With r²SCAN, we obtain for Sc2Ru3Si [P63/mmc] an optical absorption per unit volume of a small spherical particle in water between 400 and 700 nm of 12 μm²/μm³ and an optical absorption per unit volume of a small spherical particle in water between 700 and 1350 nm of 4.0 μm²/μm³.

With r²SCAN, we obtain for cubic LiCo$_{5}$S$_{8}$ [F$\bar{4}$3m] an optical absorption per unit volume of a small spherical particle in water between 400 and 700 nm of 14 μm²/μm³ and an optical absorption per unit volume of a small spherical particle in water between 700 and 1350 nm of 6.5 μm²/μm³.

With r²SCAN, we obtain for tetragonal Ba$_{5}$Mg$_{4}$Ag [P4/mmm] an optical absorption per unit volume of a small spherical particle in water between 400 and 700 nm of 27 μm²/μm³ and an optical absorption per unit volume of a small spherical particle in water between 700 and 1350 nm of 12 μm²/μm³.

With r²SCAN, we obtain for hexagonal PrNiZn [P$\bar{6}$2m] an optical absorption per unit volume of a small spherical particle in water between 400 and 700 nm of 16 μm²/μm³ and an optical absorption per unit volume of a small spherical particle in water between 700 and 1350 nm of 5.1 μm²/μm³.

With r²SCAN, we obtain for cubic V$_{6}$CoSi [Pm$\bar{3}$] an optical absorption per unit volume of a small spherical particle in water between 400 and 700 nm of 11 μm²/μm³ and an optical absorption per unit volume of a small spherical particle in water between 700 and 1350 nm of 2.5 μm²/μm³.

With r²SCAN, we obtain for tetragonal LaYAg$_{2}$ [P4/mmm] an optical absorption per unit volume of a small spherical particle in water between 400 and 700 nm of 28 μm²/μm³ and an optical absorption per unit volume of a small spherical particle in water between 700 and 1350 nm of 7.2 μm²/μm³.

Calculations on trigonal TaVC [P3m1] with r²SCAN yield an optical absorption per unit volume of a small spherical particle in water between 400 and 700 nm of 11 μm²/μm³ and an optical absorption per unit volume of a small spherical particle in water between 700 and 1350 nm of 4.4 μm²/μm³.

Calculations on tetragonal YCoRuP$_{2}$ [I$\bar{4}$m2] with r²SCAN yield an optical absorption per unit volume of a small spherical particle in water between 400 and 700 nm of 16 μm²/μm³ and an optical absorption per unit volume of a small spherical particle in water between 700 and 1350 nm of 5.6 μm²/μm³.

Calculations on FeCoAl2 [I4/mmm] with r²SCAN yield an optical absorption per unit volume of a small spherical particle in water between 400 and 700 nm of 17 μm²/μm³ and an optical absorption per unit volume of a small spherical particle in water between 700 and 1350 nm of 4.5 μm²/μm³.

Calculations on rhombohedral Sc$_{4}$Rh$_{2}$Cu [R$\bar{3}$m] with r²SCAN yield an optical absorption per unit volume of a small spherical particle in water between 400 and 700 nm of 19 μm²/μm³ and an optical absorption per unit volume of a small spherical particle in water between 700 and 1350 nm of 6.2 μm²/μm³.

Calculations on Sr2CaSn5 [Cmcm] with r²SCAN yield an optical absorption per unit volume of a small spherical particle in water between 400 and 700 nm of 14 μm²/μm³ and an optical absorption per unit volume of a small spherical particle in water between 700 and 1350 nm of 4.4 μm²/μm³.

Calculations on TaCoRu2 [P4/mmm] with r²SCAN yield an optical absorption per unit volume of a small spherical particle in water between 400 and 700 nm of 8.4 μm²/μm³ and an optical absorption per unit volume of a small spherical particle in water between 700 and 1350 nm of 3.9 μm²/μm³.

With r²SCAN, we obtain for monoclinic Sr$_{2}$Pt$_{2}$Zn$_{3}$ [C2/m] an optical absorption per unit volume of a small spherical particle in water between 400 and 700 nm of 27 μm²/μm³ and an optical absorption per unit volume of a small spherical particle in water between 700 and 1350 nm of 6.2 μm²/μm³.

Calculations on tetragonal SrRhBN [P4/nmm] with r²SCAN yield an optical absorption per unit volume of a small spherical particle in water between 400 and 700 nm of 31 μm²/μm³ and an optical absorption per unit volume of a small spherical particle in water between 700 and 1350 nm of 7.5 μm²/μm³.

With r²SCAN, we obtain for VMnAl2 [F-43m] an optical absorption per unit volume of a small spherical particle in water between 400 and 700 nm of 13 μm²/μm³ and an optical absorption per unit volume of a small spherical particle in water between 700 and 1350 nm of 2.7 μm²/μm³.

Calculations on rhombohedral SrHfSb$_{2}$ [R$\bar{3}$m] with r2SCAN+rVV10 yield an optical absorption per unit volume of a small spherical particle in water between 400 and 700 nm of 15 μm²/μm³ and an optical absorption per unit volume of a small spherical particle in water between 700 and 1350 nm of 5.0 μm²/μm³.

With r²SCAN, we obtain for orthorhombic Nb$_{3}$WIr$_{4}$ [Pmmm] an optical absorption per unit volume of a small spherical particle in water between 400 and 700 nm of 8.1 μm²/μm³ and an optical absorption per unit volume of a small spherical particle in water between 700 and 1350 nm of 6.0 μm²/μm³.

Calculations on tetragonal SrCa$_{2}$SnN [P4/mmm] with r2SCAN+rVV10 yield an optical absorption per unit volume of a small spherical particle in water between 400 and 700 nm of 8.7 μm²/μm³ and an optical absorption per unit volume of a small spherical particle in water between 700 and 1350 nm of 18 μm²/μm³.

With r²SCAN, we obtain for Au4InGe [C2/m] an optical absorption per unit volume of a small spherical particle in water between 400 and 700 nm of 15 μm²/μm³ and an optical absorption per unit volume of a small spherical particle in water between 700 and 1350 nm of 3.3 μm²/μm³.

With r2SCAN+rVV10, we obtain for La4BiSe3 [Pmmm] an optical absorption per unit volume of a small spherical particle in water between 400 and 700 nm of 16 μm²/μm³ and an optical absorption per unit volume of a small spherical particle in water between 700 and 1350 nm of 22 μm²/μm³.

With r²SCAN, we obtain for monoclinic Ti$_{3}$TaC [C2/m] an optical absorption per unit volume of a small spherical particle in water between 400 and 700 nm of 14 μm²/μm³ and an optical absorption per unit volume of a small spherical particle in water between 700 and 1350 nm of 5.2 μm²/μm³.

With r²SCAN, we obtain for tetragonal La$_{2}$MgNi$_{3}$P$_{4}$ [P$\bar{4}$m2] an optical absorption per unit volume of a small spherical particle in water between 400 and 700 nm of 14 μm²/μm³ and an optical absorption per unit volume of a small spherical particle in water between 700 and 1350 nm of 6.5 μm²/μm³.

With r2SCAN+rVV10, we obtain for monoclinic Y$_{6}$Si$_{2}$BiSe$_{3}$ [C2/m] an optical absorption per unit volume of a small spherical particle in water between 400 and 700 nm of 14 μm²/μm³ and an optical absorption per unit volume of a small spherical particle in water between 700 and 1350 nm of 5.3 μm²/μm³.

With r²SCAN, we obtain for monoclinic La$_{6}$Ir$_{2}$PtAu$_{3}$ [C2/m] an optical absorption per unit volume of a small spherical particle in water between 400 and 700 nm of 21 μm²/μm³ and an optical absorption per unit volume of a small spherical particle in water between 700 and 1350 nm of 4.5 μm²/μm³.